At the r2SCAN+rVV10 level, Ir substituting for Pb (IrPb) in rock salt PbSe in Fm-3m shows a d_min(Ir–Se), q = +1 of 2.56 angstrom and a displacement of Ir from the lattice site in charge state +1 of 0.01 angstrom.
According to DD-RSH-CAM, Ir substituting for Zn (IrZn) in cubic ordered Mg0.25Zn0.75Se in P-43m (chemically ordered alloy) has a d_min(Ir–Se), q = -1 of 2.44 angstrom and a displacement of Ir from the lattice site in charge state -1 of 0.39 angstrom.
At the r2SCAN+rVV10 level, Ir substituting for Sb (IrSb) in antimonselite (Sb2Se3) (4c Wyckoff site, 6 Se neighbors, mean distance 2.95 Å) (remark: this charge state isn't settled) shows a d_min(Ir–Se), q = +3 of 2.43 angstrom, a displacement of Ir from the lattice site in charge state +3 of 1.07 angstrom, a d_min(Ir–Se), q = 0 of 2.46 angstrom, a displacement of Ir from the lattice site in charge state 0 of 0.19 angstrom, a d_min(Ir–Se), q = -2 of 2.45 angstrom and a displacement of Ir from the lattice site in charge state -2 of 1.52 angstrom.